Calculated properties

At the HSE level, Rb2Pt3Te4 (Fmmm) shows a calculated Eg^dir of 1.62 eV.
According to HSE, defect chalcopyrite HgAl2Se4 has a calculated Eg^dir of 2.41 eV.
At the HSE level, LiSr2MnH6 (R-3m) shows a calculated Eg^dir of 3.25 eV.
At the HSE level, Rb2KInF6 (Fm-3m) shows a calculated Eg^dir of 7.68 eV, a calculated density of 3.74 g cm⁻³ and a decomposition energy (negative if stable) of 17 meV atom⁻¹.
At the HSE level, K2BaBiH (P4/mmm) shows a calculated Eg^dir of 1.16 eV.
At the HSE level, BaCaTi2O6 (R3) shows a calculated Eg^dir of 4.22 eV.
According to HSE, TlAcSe2 (R-3m) has a calculated Eg^dir of 2.46 eV.
According to r²SCAN, NaHf3HF12 (C2/c) has a calculated Eg^dir of 2.07 eV.